{"compound": "Au3Sn2Bi2", "space_group": "#12", "method": "r²SCAN+rVV10", "remark": "doubtful: it includes the strain energy of another functional's geometry", "formation energy per atom [eV per atom]": -0.1}
{"compound": "Ba2V3O9", "space_group": "#4", "method": "HSE06 hybrid DFT", "remark": "doubtful: it includes the strain energy of another functional's geometry", "formation energy per atom [eV per atom]": -2.8}
{"compound": "Cs2Rb2OAt2", "space_group": "#139", "method": "r²SCAN+D4", "formation energy per atom [eV per atom]": -1.5}
{"compound": "Hf2Ti2Ni4SiGe3", "space_group": "#8", "method": "r2SCAN meta-GGA", "formation energy per atom [eV per atom]": -0.8}
{"compound": "ordered Sn0.25Ge0.75", "space_group": "#160", "method": "PET-MAD-S 1.6 (machine-learned potential)", "formation energy per atom [eV per atom]": 0.0}
{"compound": "SrPtPoO6", "space_group": "#149", "method": "GGA-PBEsol", "formation energy per atom [eV per atom]": -1.3}
{"compound": "Pb7S3Se4", "space_group": "#12", "method": "GGA-PBEsol", "formation energy per atom [eV per atom]": -0.5}
{"compound": "Ti6In2N", "space_group": "#123", "method": "vdW-DF3-opt2", "formation energy per atom [eV per atom]": -0.6}